Formula & Symmetry & Case & Theory & Remark & Result \\
\hline
an NbOI2-type monolayer of TaOFCl (F above, Cl below) & - & in a form with no polar shift, on its own relaxed lattice & DFT (LDA) & not checked against measurements; it has no polar well & energy difference ΔE (this structure minus the polar one) 0.0 meV per 8-atom cell \\
rutile (TiO$_2$) & - & Os at the Ti position (OsTi), charge -1, spin 1/2, about C2h symmetry, nucleus: O with 2 Ti at 1.87 to 1.93 Å and 1 Os at 2.06 Å, 2.06 Å from the atom with the most spin, mean of 2 alike & hybrid DFT (HSE06) & - & ¹⁷O A-tensor eigenvalue of smallest magnitude -0.35 MHz; ¹⁷O A-tensor eigenvalue of intermediate magnitude 0.83 MHz; ¹⁷O principal hyperfine coupling constant (largest in magnitude) -1.47 MHz; core contribution to the ¹⁷O Fermi contact term 0.19 MHz \\
tetragonal SrTiO3 & I4/mcm & vanadium (V, which isn't a vacancy) on Ti's site, net spin 0 μB at charge +1 and 1 μB at charge 0 & DFT (r2SCAN) & depends on the cell's size; may include a distortion of the host itself; this method missed its lab check & (0/+) level relative to the valence band maximum 1.69 eV; (0/+) level's depth below the conduction band minimum 0.61 eV \\
reaction Co(iPr-dad)2* → Co(CH3CH(CH3)NCHCNCH(CH3)CH3)(iPr-dad)* + H* on Si-terminated CoSi2(111) precovered with 5.4 Cl per nm² & - & 1.49 nm² cell, iPr-dad: 1,4-diisopropyl-1,4-diazabutadiene & optB88-vdW//rev-vdW-DF2 & the same calculation in rev-vdW-DF2 missed its lab check on clean surfaces' barriers; the barrier may be too high, as the path starts above the reactants' lowest state; any barrier to entering the layer is left out & E$_{TS}$ − E(gas-phase reactant) -1.43 eV \\
aqueous cleavage of the Si-H bond of Si-H at a corner of a ten-atom cage cut from silicon and capped with H, as on a (111) face (a cluster model of silicon) by NH2O⁻ & - & 3 extra explicit H2O, [etchant] = 1 M, associative pathway & PBE0-D3(BJ)/SMD//B3LYP-D4 & this method missed its lab check & ΔG‡(25 °C, largest rise from reactants or any earlier minimum) 101.5 kJ/mol; log10 of the per-bond transition state theory rate in s⁻¹ at 25 °C in 1 M etchant -5.0 \\
a-Ta$_2$O$_5$ & - & reaction Ta-O + CH3OH → Ta-OCH3 + H-O of one molecule with one Ta-O bond, attack on Ta bonded to 6 O, cleaving one typical 1.84 Å bond to O that bridges 2 Ta at 145° & r2SCAN+rVV10 & barely checked against measurements; a learned potential made the glass; other bonds change too; probably about 0.2 eV too low, to judge by coupled cluster on molecules; the search is unsure in glasses with a metal; the attacked bond doesn't fully break; includes a lasting rearrangement of the glass; a higher saddle may lie on the way; the search may have missed a lower form & transition-state energy relative to the gas-phase molecule and pristine glass 1.74 eV \\
TiB2 & P6/mmm & Cd migration by the interstitial mechanism & RPBE on r2SCAN geometries & not checked against measurements & migration barrier within the (001) plane 2.56 eV; E$_m$ (3D) 3.00 eV; energy of the true interstitial relative to the lowest-energy configuration, in which it occupies a host site 2.30 eV; direct interstitial hopping barrier (no intermediate substitutional configuration) 0.26 eV \\
HfZrO$_4$ (hafnium zirconium oxide) & Pc & pair made of Y at the Zr position and La at the Zr position (YZr–LaZr), polar orthorhombic phase, Hf and Zr in alternate (001) planes, charge -1, spin 1/2, about C1 symmetry, nucleus: Hf with 7 O at 2.03 to 2.26 Å, 2.06 Å from the atom with the most spin & DD-PBE0 on HSE06 geometries & this charge is never the stable one; the isotropic part lacks core polarization & isotropic hyperfine coupling constant of ¹⁷⁷Hf -24.4 MHz; ¹⁷⁷Hf anisotropic hyperfine parameter b (A∥ = a + 2b) -0.75 MHz \\
Al(N(CH$_3$)$_2$)3(a) + ZrBr$_4$(a) → Al(N(CH$_3$)$_2$)3Br(a) + ZrBr$_3$(a) on Al-terminated D023-ZrAl$_3$ (110) & - & - & r2SCAN+rVV10//rev-vdW-DF2 & this method puts whole depositions too far uphill & Δ$_r$E for separately adsorbed species 0.93 eV \\
In$_{0.5}$Ga$_{0.5}$As(110) clean surface & - & reaction AsH3(g) → AsH2* + H* (dissociative adsorption; AsH2 goes to the Ga atom and H to the As atom) at two bonded surface atoms (bare Ga and bare As), surface supercell of 1.46 nm² & r2SCAN+rVV10 & one random arrangement of the alloy & TS distance between the As and Ga atoms that become bonded 2.58 Å; TS distance between the H and As atoms that become bonded 1.85 Å; transition-state interatomic distance of the As–H bond broken in the reaction 2.07 Å; lower bound on ν$_{imag}$ at the transition state 626 cm^-1 \\
an extra Ti atom in amorphous Ta4N5 & - & relaxed from the largest voids, mean over sites & RPBE on r2SCAN geometries & not checked against measurements; a learned potential made the glass; an estimate, as the glass settled further at some sites & solution energy referenced to bulk Ti -1.16 eV \\
inward transport of O at the Si-terminated C49-TiSi$_2$(021) surface & - & axes a < c < b, 1.2 O atoms/nm², from its most stable site up to 2.37 Å deep to that 2.37 to 4.73 Å deep & rev-vdW-DF2 & not checked against measurements; the real surface would probably be partly covered by its own adatoms; metastable, as a structure with a displaced host atom lies lower & E$_a$ (overall, without ZPE) 1.06 eV; ZPE(TS) − ZPE(IS) -0.01 eV; prefactor of the rate constant at 300 °C 6.1e+12 s⁻¹ \\
clean GaN(10$\bar{1}$0) slab & - & O atom (in C6O5W; bonded to C, and to Ga of the surface; O-C 1.27 Å, O-surface Ga 2.03 Å) of reacted W(CO)6 (split into C6O5W (on Ga and N) and O (on Ga)), adsorption density 1.01 nm⁻² & PBEsol ΔSCF on r2SCAN+rVV10 geometries & its lab check passed, but had no case like this; other products may be lower & O 1s BE (vs. E$_{vac}$ of the adsorbate-free surface, one-point calibration to experiment) 536.80 eV \\
amorphous SiO$_2$ with a surface OH density of 4.1 nm⁻² & - & band of the bend of OH bonded to Si (mixed with the Si-O stretch of OH bonded to Si; motion of the slab's own bonds; the 3rd highest in wavenumber of 3 such; 2 modes per cell) at the reacting site before the step O-H* + SiH3(NiPr2) → O-SiH3* + HNiPr2, simulation cell of 1.5 nm² & DFT-PBEsol & such values missed their lab check in r2SCAN+rVV10; one small patch, and a learned potential made the glass & harmonic vibrational frequency (intensity-weighted average) 843 cm^-1 \\
wurtzite Zn$_{0.67}$Mg$_{0.33}$O with 4.17% Li on the cation sublattice compensated by V_O on 2.08% of O sites & - & stress-free, one Zn$_{30}$Mg$_{16}$Li$_2$O$_{47}$ SQS, most favourable unconstrained ferroelectric reversal path identified in a cell of 48 f.u. & r2SCAN+rVV10 & not checked against measurements; its saddle is one of uniform reversal & barrier height for polarization switching 36.9 meV per formula unit \\
tetragonal MoSi$_2$ (molybdenum silicide) & I4/mmm & Mo excess of 0.2 at.% & RPBE + dilute-defect thermodynamics & the same calculation in r2SCAN missed its lab check on diffusion in compounds; may not be converged with the cell's size & total effective activation energy (vacancy formation plus migration) for diffusion perpendicular to the c axis by Si vacancies at 300 °C 1.35 eV; Q$_{eff}$ ⊥ c (300 °C, Mo antisite-vacancy pair, formation + migration) 1.18 eV; effective activation energy of diffusion perpendicular to the c axis at 300 °C, Si interstitial mechanism, formation and migration included 6.49 eV \\
cubic ZrN (zirconium nitride) & Fm$\bar{3}$m & In diffusing interstitially & DFT (r2SCAN) & - & Q$_{Bader}$(In), lowest-energy state -0.71 e; magnetic moment of In in the lowest-energy state 0 μB; ground-state relaxation volume 30.8 Å³; minimum In-N distance in the ground state 2.03 Å; minimum In-Zr distance in the ground state 2.51 Å \\
surface reaction ZrBr(a) → Zr(a) + Br(a) on Si-terminated ZrSi$_2$(021), indexed with c < a < b & - & - & r2SCAN+rVV10//rev-vdW-DF2 & the same calculation in rev-vdW-DF2 missed its lab check & activation energy from the adsorbed reactant 1.26 eV \\
hydrogenated amorphous silicon (a-Si:H) containing 10% hydrogen (H$_{12}$Si$_{108}$ supercell) & - & one Xe atom, at one cell's bottleneck, in a ring of 16 Si atoms, centred 1.33 Å from the nearest atom of the undisturbed glass, closest contact Xe to H 2.43 Å & transition-state theory on r2SCAN+rVV10 & not checked against measurements; a learned potential made the glass; uncertain by an order of magnitude or more; a real film may be far more permeable & base-10 logarithm of the gas permeability of that cell in mol/(m·s·Pa) at 25 °C in the dilute limit -69.4; base-10 logarithm of the gas permeability of that cell in mol/(m·s·Pa) at 200 °C in the dilute limit -49.1; base-10 logarithm of the gas permeability of that cell in mol/(m·s·Pa) at 400 °C in the dilute limit -38.8 \\
wurtzite AlN & P6$_3$mc & pair made of Si at the Al position and S at the N position (SiAl–SN), charge +1, spin 1/2, about Cs symmetry, nucleus: Al with 4 N at 1.88 to 1.94 Å, 2.65 Å from the atom with the most spin, mean of 2 alike & r2SCAN on HSE06 geometries & the isotropic part lacks core polarization & ²⁷Al Fermi contact coupling A$_{iso}$ -13.5 MHz; axial part b of the aluminum-27 hyperfine interaction (A∥ = A$_{iso}$ + 2b) 5.24 MHz \\
the gas-phase protolysis Sc(NH2)Cl2 + NH3 → Sc(NH2)2Cl + HCl & - & - & collision-limit rate theory on ωB97M-V//ωB97X-D3(BJ) & this method missed its lab check on rates; no saddle was found, and the real rate may be far lower; the pair may be trapped as a complex & decadic logarithm of an upper limit on the probability that a collision results in reaction at 100 °C in the high-pressure limit -14.9; decadic logarithm of an upper limit on the probability that a collision results in reaction at 200 °C in the high-pressure limit -11.7; decadic logarithm of an upper limit on the probability that a collision results in reaction at 300 °C in the high-pressure limit -9.6; decadic logarithm of an upper limit on the probability that a collision results in reaction at 400 °C in the high-pressure limit -8.1 \\
monolayer of MoS2 & - & one impact of a neutral 5 eV O atom, incident along the normal, aimed at a point 0.1 Å from the highest Mo atom, on a line that passes 1.77 Å from S at the top and 1.80 Å from S at the top, slab at 0 K & r2SCAN molecular dynamics & not checked against measurements; one trajectory, not a mean & relaxed retained-O depth below the host's top atom, negative above it -1.4 Å; number of original slab bonds still broken between the remaining atoms after relaxation 0.00 \\
HfO$_2$/SiO$_2$ on strained Si$_{0.75}$Ge$_{0.25}$(001) lattice-matched in plane to Si & - & added C atom (bonded to 1 H at 1.14 Å and 3 Si at 1.93 to 1.95 Å; 2.7 Å into the Si0.75Ge0.25 from the Si0.75Ge0.25/SiO2 interface at the channel's upper face) at C on Si's site with added H (charge -1; 3.0 Å into the Si0.75Ge0.25 from the Si0.75Ge0.25/SiO2 interface at the channel's upper face) in a stack & HSE06 ΔSCF & atoms' shifts narrowly missed their lab check; one small model of the interface; the alloy is an ordered stand-in & C 1s core-level energy below the Si$_{0.75}$Ge$_{0.25}$ valence band maximum, with one-point calibration to experiment 282.91 eV \\
a-InGaZnO$_4$ cooled at a rate of 3 × 10¹² K/s & - & In atom (bonded to 5 O; 3.74 Å from the defect) at an O vacancy holding one H (charge +1; as H on metal; the missing O was bonded to 1 In, 1 Ga and 1 Zn; nearest metals Zn at 1.8 Å, In at 2.0 Å, Ga at 2.5 Å, Ga at 3.3 Å and In at 3.7 Å) & HSE06 on r2SCAN geometries & such values missed their lab check, which had only other elements; a learned potential made the glass & quadrupole coupling constant C_Q of ¹¹⁵In 120 MHz \\